compound, space group, functional, net moment [μB/atom]
cubic Rb2HfI6, -, r2SCAN+rVV10, 0.00
Sr2Ca3Pd2Pb, I-42m, r2SCAN, 0.00
K2Be3Te4, C222, r2SCAN+rVV10, 0.00
Li2ZnCl4 (lithium tetrachlorozincate), Cmmm, r2SCAN, 0.00
SrZnF4, Cmc2_1, r2SCAN, 0.00
SiSeS, I2_12_12_1, r2SCAN+rVV10, 0.00
CsRh2Sb2, I4/mmm, r2SCAN+rVV10, 0.00
Ba4Al2Hf2O11, Cm, r2SCAN, 0.00